We ran r2SCAN on ordered InSe0.75S0.25 (P63mc) and found that its NLO coefficient d_powder is 4.74 pm/V, its largest second-harmonic generation d coefficient for all-parallel polarisations is 5.60 pm/V and its Miller's rule coefficient Δ is 0.023 pm/V.

When MgBeTe2 (P-4m2) is calculated with r2SCAN, the NLO coefficient d_powder is 5.91 pm/V, the largest second-harmonic generation d coefficient for all-parallel polarisations is 8.07 pm/V and the Miller's rule coefficient Δ is 0.049 pm/V.

When SnLaF7 (P21) is calculated with r2SCAN, the NLO coefficient d_powder is 0.16 pm/V, the largest second-harmonic generation d coefficient for all-parallel polarisations is 0.34 pm/V and the Miller's rule coefficient Δ is 0.100 pm/V.

When wurtzite CdS is calculated with r2SCAN, the NLO coefficient d_powder is 7.19 pm/V, the largest second-harmonic generation d coefficient for all-parallel polarisations is 12.9 pm/V and the Miller's rule coefficient Δ is 0.085 pm/V.

When CaLaGaO4 (Pnma) is calculated with r2SCAN, the NLO coefficient d_powder is 0.00 pm/V and the largest second-harmonic generation d coefficient for all-parallel polarisations is 0.00 pm/V.

We ran r2SCAN on Lu2Ba2O5 (Ima2) and found that its NLO coefficient d_powder is 1.69 pm/V, its largest second-harmonic generation d coefficient for all-parallel polarisations is 3.03 pm/V and its Miller's rule coefficient Δ is 0.078 pm/V.

When RuSi4P4 (P1) is calculated with r2SCAN, the NLO coefficient d_powder is 16.5 pm/V, the largest second-harmonic generation d coefficient for all-parallel polarisations is 30.8 pm/V and the Miller's rule coefficient Δ is 0.009 pm/V.

We ran r2SCAN on SnMg2SiP4 (I-4) and found that its NLO coefficient d_powder is 41.8 pm/V, its largest second-harmonic generation d coefficient for all-parallel polarisations is 57.1 pm/V and its Miller's rule coefficient Δ is 0.124 pm/V.